Within r2SCAN-L, HfNbN in Cmmm is found to have a volume of 14.5 Å³ per atom. Within PET-OMat-S (machine-learned potential), Al4SnSiTe2 in I-4 is found to have an energy of formation of -0.12 eV per atom. FeCu3Si6N6 in P-31m was studied in PET-OMat-S (machine-learned potential), where its lowest optical phonon at the zone centre (negative if imaginary) equals -118.5 cm⁻¹. Ag2HgGeTe4 in I-4 was studied in MS1, where its volume equals 31.6 Å³ per atom. YSc3Al4Ge4 in Cm was studied in rev-vdW-DF2 (remark: doubtful: it includes the strain energy of another functional's geometry), where its energy of formation equals -0.62 eV per atom. Within SCAN, TaNb2C in P63/mmc (remark: doubtful: it includes the strain energy of another functional's geometry) is found to have an energy of formation of -0.28 eV per atom. Within DFT-PBEsol, CsLaS2 in R3m is found to have a highest zone-centre vibration of the computed cell of 239.2 cm⁻¹. RaCd2Sb2 in P-3m1 (at p = 4 GPa) was studied in DFT-PBEsol (remark: without LO-TO splitting), where its top optical phonon equals 157 cm⁻¹.